First-principles data

1. ZrO₂:(Al,Cl) in the polar Pca2₁ phase, 3.12% cation-site Al and 1.56% anion-site Cl, stress-free, one quasi-random Zr31AlO63Cl cell, uniform polarization reversal with the polar and spacer layers swapping roles: r2SCAN+rVV10 (remark: not checked against measurements) ferroelectric switching barrier 37.4 meV per formula unit, relative energy of the reversed state (initial state = 0, dopants not redistributed) 23.6 meV per formula unit, Psp (half the switching charge along c) 46.6 μC/cm²
2. GaN (wurtzite), Cr content 25% of cation sites, stress-free, one quasi-random Ga36Cr12N48 cell, lowest unconstrained path found for polarization reversal in 48 formula units: r2SCAN+rVV10 (remark: not checked against measurements; a structure has almost no gap, so the k-mesh may be too coarse; an electronic state is unsure) ferroelectric switching barrier 108.3 meV per formula unit